Calculated properties

## amorphous SiBCN with 8% H (modelled as Si28B24N54C8H10), one Xe atom, at one cell's bottleneck, in a ring of 8 Si, 3 B and 11 N atoms, centred 1.71 Å from the nearest atom of the undisturbed glass, closest contact Xe to H 2.51 Å
rev-vdW-DF2 on r2SCAN+rVV10 geometries results
remark: not checked against measurements; the glass is a bond-switching model; counted from a lower form of the glass
overall diffusion barrier along the optimal minimum-energy path (MEP) through the glass, referenced to the lowest-energy site: 3.49 eV

## glassy SiO_x at x = 1.75 (Si40O70 structural model), one He atom, at one cell's bottleneck, in a ring of 7 Si and 7 O atoms, centred 2.07 Å from the nearest atom of the undisturbed glass, closest contact He to O 2.28 Å
r2SCAN+rVV10 results
remark: not checked against measurements; the glass is a bond-switching model; a structure isn't fully relaxed
overall diffusion barrier along the optimal minimum-energy path (MEP) through the glass, referenced to the lowest-energy site: 0.41 eV

## amorphous Hf2Si2O5N2, one He atom, at one cell's bottleneck, in a ring of 2 Hf, 2 Si, 2 N and 2 O atoms, centred 1.84 Å from the nearest atom of the undisturbed glass, closest contact He to O 2.06 Å
rev-vdW-DF2 on r2SCAN+rVV10 geometries results
remark: not checked against measurements; a learned potential made the glass; a structure isn't fully relaxed
overall diffusion barrier along the optimal minimum-energy path (MEP) through the glass, referenced to the lowest-energy site: 1.57 eV

## glassy Ta3N5, one He atom, at one cell's bottleneck, in a ring of 4 Ta and 4 N atoms, centred 1.66 Å from the nearest atom of the undisturbed glass, closest contact He to N 1.94 Å
rev-vdW-DF2 on r2SCAN+rVV10 geometries results
remark: not checked against measurements; a learned potential made the glass; counted from a lower form of the glass
overall diffusion barrier along the optimal minimum-energy path (MEP) through the glass, referenced to the lowest-energy site: 1.63 eV